First-principles data

bare RuAl(110), Ru atom (bonded to 6 C, and to Al of the surface) of intact adsorbed (benzene)(1,3-cyclohexadiene)ruthenium, coverage 1.00 per nm² by RPBE ΔSCF on r2SCAN+rVV10 geometries (remark: not checked against measurements; partly dissociated, with a bond stretched by over 18%; at best metastable, as a reacted form is lower; less sure for a transition metal in a compound) => core-level Ru 3d5/2 binding-energy shift (relative to Ru bonded to 10 C in gaseous Ru(C6H6)(chd), after adding the adsorbate-free surface's work function) -0.65 eV